First-principles data

DFT (r2SCAN) gives ScNiPtGa (P-3m1) a permittivity at 633 nm (ε1) of -4.5 and a permittivity at 633 nm (ε2) of 18. DFT (r2SCAN) predicts that BaCaMg2Pd (P4/mmm) has a permittivity at 633 nm (ε1) of -2.4 and a permittivity at 633 nm (ε2) of 13.